First-principles data

the gas-phase reaction Mg(acac)2(C2H4) → Mg(acac)2 + C2H4 (acac: acetylacetonato) was studied in ωB97M(2)//PBE0-D3(BJ) (remark: not checked against measurements; a ligand is only loosely held), where its bond dissociation enthalpy at 298 K equals 12.0 kJ/mol. Within r2SCAN-D4//PBE0-D3(BJ), the gas-phase reaction Zn(acac)2(AsH3) → Zn(acac)2 + AsH3 (acac: acetylacetonato) (remark: not checked against measurements; a ligand is only loosely held) is found to have a bond dissociation enthalpy at 298 K of 10.8 kJ/mol.